Simulation summary

At the r2SCAN+rVV10 level, TaSeS (#164) shows a formation energy of -1.04 eV/atom.